First-principles data

Ag16Ge7O21(CO3) (#1), spin polarisation off by HSE06 hybrid DFT => calculated VBM–CBM gap 1.42 eV
Zn2V4O9 (#1) by r2SCAN+U+rVV10 => magnetic moment per atom 0.40 μB per atom